DFT results

(C2H10N2)Br2 [C2/m] was studied in r²SCAN+rVV10, where its electron mass (along c) equals 0.42 m_e, its electron mass (along b) equals 0.46 m_e and its electron mass (normal to the bc plane) equals 2.1 m_e.